bare Ir(111) slab, C atom (in C14H17Ru; bonded to 3 C, and to Ir of the surface) of reacted Ru(EtCp)2 (split into C14H17Ru (on Ir) and H (on Ir)), coverage 0.98 per nm² by r2SCAN on r2SCAN+rVV10 geometries (remark: other products may be lower) → ground-state Bader charge of C -0.04 e, Bader atomic charge q(C) in the core-hole final state, hole charge counted -1.12 e, Bader electrons gained by the adsorbate upon core-hole creation (overestimates the charge transfer) 0.97
NiAl in Pm3̄m, cubic, under a constant hydrostatic pressure of 8 GPa, in tension along [111], other stresses relaxed, stress and strain counted from the hydrostatic state by r²SCAN (remark: past the first instability in r2SCAN) → lowest normal-mode frequency of a small supercell at tensile strain ε = 15% (centre-of-mass translations omitted, negative for an unstable mode) -0.66 THz, lowest normal-mode frequency of a small supercell at tensile strain ε = 17.5% (centre-of-mass translations omitted, negative for an unstable mode) -1.52 THz, lowest normal-mode frequency of a small supercell at tensile strain ε = 20% (centre-of-mass translations omitted, negative for an unstable mode) -1.78 THz
HfO₂/GaN(0001) stack, Hf atom (bonded to 3 O at 1.97 to 2.11 Å and 3 N at 2.24 to 2.31 Å; 0.5 Å into the amorphous HfO2 from the interface at the N face (000-1) of GaN) in a stack by PBEsol ΔSCF on HSE06 geometries (remark: atoms' shifts narrowly missed their lab check; one small model of the interface; the frozen core made Hf's shifts 21% too large in test molecules) → Hf 4f binding energy shift relative to the average inside the amorphous HfO₂ -0.26 eV, initial-state contribution to the Hf 4f core-level shift relative to the mean line inside the amorphous HfO₂ -0.11 eV, electronic relaxation contribution to the Hf 4f BE shift from the average over interior hafnium atoms of the amorphous HfO₂ -0.15 eV
β-Si3N4(0001) with 6.0 NH2 and 6.0 NH per nm², surface N atom (bonded to H and Si, and to Mo of the adsorbate; donating an H bond to N; level with the adsorbate-free surface's top heavy atom) beside the adsorbed product of the step N-H* + Mo(NtBu)2(NMe2)2 → N-Mo(NtBu)2(NMe2)* + HNMe2, coverage 0.67 per nm² by PBEsol ΔSCF on r2SCAN+rVV10 geometries (remark: its lab check passed, but had no case like this; the product may have lower forms) → binding energy Eb of the nitrogen 1s level with respect to the vacuum level of the surface without adsorbates (calibrated to one measured line) 400.95 eV, N 1s chemical shift referenced to the substrate's own N 1s line 0.40 eV
clean m-HfO₂(1̄11), etch step *Hf + *OH + HCl(g) → *Hf-Cl + H2O(g) (HCl turning OH into H2O; once the site has reacted with 1 HCl), 1.31 nm² cell by r2SCAN+rVV10 → QTAIM charge of the reacting O atom in the transition state -1.29 e, QTAIM charge of the reacting Cl atom in the transition state -0.44 e, QTAIM charge of the reacting H atom in the transition state 0.43 e
Hf(NH₂)I₂* fragmentation step giving HfI₂* + NH₂* on a HfN(100) slab with an Hf/N mixed termination by harmonic transition-state theory on r2SCAN+rVV10//rev-vdW-DF2 (remark: the same calculation in rev-vdW-DF2 missed its lab check on barriers; the program warned about an electronic state) → log₁₀(k_−1/s⁻¹), reverse step, per site with θ = 1 for each reacting adsorbate, T = 300 °C 8.6
the reaction CH3NH* → CH3N* + H* on Al-terminated Al3Ti(110) by harmonic transition-state theory on RPBE//rev-vdW-DF2 → lg(k_fwd/s⁻¹) at 200 °C 3.3, lg(k_fwd/s⁻¹) at 300 °C 5.0, lg(k_fwd/s⁻¹) at 400 °C 6.2, log₁₀(k_−1/s⁻¹), reverse step, per site with θ = 1 for each reacting adsorbate, T = 300 °C 5.7
a-WO₃ with 4.1 OH/nm² (W native oxide model), reaction O-H* + HfCl4 → O-HfCl3* + HCl at a full inhibitor layer of bis(dimethylamino)dimethylsilane (bound by SiMe2(NMe2)2 + 2 H* → SiC4H13N* + C2H7N; 2.0 per nm²), less one molecule per cell,, 1.46 nm² cell by HSE06-D3(BJ)//r2SCAN+rVV10 (remark: not checked against measurements; one patch of a glass that a learned potential made) → energy of the adsorbed products relative to the separated reactants -2.34 eV, ΔEr for non-interacting reactants going to non-interacting products -1.87 eV
BaCuSn₂ in Cmcm, orthorhombic, r2SCAN structure, axes c < a < b by r2SCAN + SOC → specific Sharvin conductance, (111) plane 0.383 ×10¹⁵ S/m²
amorphous Ga-Zn mixed oxide with a molar Ga-to-Zn ratio of 1:1, O atom (bonded to 1 Ga and 2 Zn at 1.83 to 1.97 Å), defect-free, quenched sample 2 by r²SCAN (remark: such values missed their lab check; a learned potential made the glass) → C_Q (e²qQ/h) of ¹⁷O 4.43 MHz, EFG asymmetry parameter η 0.85
Cu adatom on a free-standing 1T-PtSe₂ monolayer containing a single top-layer Se vacancy by rev-vdW-DF2 on r2SCAN+rVV10 geometries (remark: the same calculation in r2SCAN+rVV10 missed its lab check) → Eb at the lowest-energy site, relative to the free atom (positive = bound) 3.22 eV, energy relative to an adatom on the pristine sheet at its deepest site -1.49 eV
gaseous PtMe(cod), name: (1,5-cyclooctadiene)(methyl)platinum by B2GP-PLYP-D3(BJ)//ωB97X-D3(BJ) (remark: not checked against measurements) → first vertical ionization energy 6.23 eV, AIE 5.84 eV, EA_vert 0.71 eV, adiabatic electron affinity including structural rearrangement of the anion 1.32 eV, VDE of the rearranged anion 2.27 eV
ZnInGaO₄ in R3m, rhombohedral, Ti substituting for Zn (TiZn), ordered model, charge +2 by r²SCAN → minimum principal value of the onsite force-constant tensor Φii of the titanium atom 26.5 eV/Å², on-site IFC of Ti (intermediate axis) 32.0 eV/Å², largest eigenvalue of the on-site force-constant matrix of Ti 32.0 eV/Å²
isolated neutral Ge–W atom pair, lowest electronic state found, spin-unrestricted by scalar-relativistic r2SCAN → twice the total spin projection (2S_z) at 1.5 Å 4, twice the total spin projection (2S_z) at 1.6 Å 4, twice the total spin projection (2S_z) at 1.8 Å 4, twice the total spin projection (2S_z) at 2 Å 4, twice the total spin projection (2S_z) at 2.2 Å 4
CH* on the Si-terminated hexagonal MoSi₂(101̄1) surface by rev-vdW-DF2 → net adsorbate charge (Bader partitioning of the electron density) -1.75 e, adsorption-induced work function shift Δφ for a surface area of 1.07 nm² per adsorbate -0.14 eV, largest harmonic frequency of the adsorbed species 3032 cm-1
gaseous ZrCl3(OMe), name: trichloro(methoxo)zirconium by PBE0-D3(BJ)//ωB97X-D3(BJ) (remark: not checked against measurements) → first vertical ionization energy 10.86 eV, AIE 10.37 eV, EA_vert 0.24 eV, electron affinity (adiabatic) 0.98 eV, negative-ion vertical detachment energy 1.87 eV